1. lutetium monosilicide (LuSi) (#11): r2SCAN lattice constant a 4.136 Å, lattice constant b 3.749 Å, lattice constant c 5.518 Å, density 8.501 g/cm³, mean distance to the nearest neighbour 2.667 Å, mean distance from Lu to its 7 nearest neighbours 2.917 Å; vs expt.: LuSi (Cmcm): density = 8.461 g/cm³ (X-ray)
2. Ir4Rh4Ni, (110)-cut slab, with a thickness of about 11 Å, orientation given in the ordered crystal's own axes: PBEsol lattice constant a 3.768 Å, lattice constant b 11.33 Å, mean distance to the nearest neighbour 2.587 Å, height between the outermost atoms 9.317 Å
3. Sr3Cu2O5 (#71), F replacing O (site 2 of 3), 1 out of 25: r2SCAN lattice constant a 3.476 Å, lattice constant b 3.907 Å, lattice constant c 20.65 Å, change in volume per atom 0.551 %
4. C15 Mg2Th, K replacing Th, 1 out of 8: PBEsol lattice constant a 8.528 Å, mean distance from the doped site to its 16 nearest neighbours 3.636 Å, change in volume per atom 2.415 %
5. Li2IrCl6 (R-3): r2SCAN+D3(BJ) lattice constant a 6.139 Å, lattice constant c 16.78 Å, density 3.810 g/cm³, mean distance to the nearest neighbour 2.370 Å, mean distance from Cl to its 3 nearest neighbours 2.445 Å
6. UBi2O6 (#164): PBEsol lattice constant a 3.855 Å, lattice constant c 9.606 Å
7. zinc tungstate (ZnWO4) (#13), Ga replacing Zn, 1 out of 4: r2SCAN lattice constant a 4.641 Å, lattice constant b 5.689 Å, lattice constant c 4.925 Å, mean distance from the doped site to its 6 nearest neighbours 2.020 Å, change in volume per atom -1.096 %
8. Ti10Sn7 (#162), Sc replacing Ti (14-fold site), 1 out of 20: r2SCAN lattice constant a 8.222 Å, lattice constant c 5.606 Å, mean distance from the doped site to its 14 nearest neighbours 3.096 Å, change in volume per atom 1.085 %
9. Hf4Bi2SbP (#164): r2SCAN lattice constant a 3.958 Å, lattice constant c 13.58 Å
10. EuAuAs (#194), Si replacing As, 1 out of 8: PBEsol lattice constant a 4.407 Å, lattice constant c 8.004 Å, mean distance from the doped site to its 3 nearest neighbours 2.420 Å, change in volume per atom -0.375 %
11. Sr3Ga3Si2SbO14 (#150), Cd replacing Ga, 1 out of 6: HSE06 lattice constant a 8.314 Å, lattice constant c 5.155 Å, mean distance from the doped site to its 4 nearest neighbours 2.116 Å, change in volume per atom 1.903 %
12. V5RuGa2 (#115): r2SCAN lattice constant a 4.712 Å, lattice constant c 4.793 Å
13. Cr23C6 (#225), W replacing Cr (12-fold site), 1 out of 23: r2SCAN lattice constant a 10.53 Å, mean distance from the doped site to its 12 nearest neighbours 2.582 Å, change in volume per atom 1.530 %
14. cubic magnesium peroxide, Ba replacing Mg, 1 out of 16: HSE06 lattice constant a 4.913 Å, mean distance from the doped site to its 6 nearest neighbours 2.530 Å, change in volume per atom 5.022 %
15. C15 TiCo2, Cu replacing Ti, 1 out of 8: r2SCAN lattice constant a 6.556 Å, mean distance from the doped site to its 16 nearest neighbours 2.725 Å, change in volume per atom -1.018 %
16. Ge6Si5C (Pm), As substituting for Si (site 2 of 5), 1 in 10: r2SCAN lattice constant a 6.621 Å, lattice constant b 3.849 Å, lattice constant c 9.321 Å, mean distance from the doped site to its 4 nearest neighbours 2.450 Å, change in volume per atom 0.721 %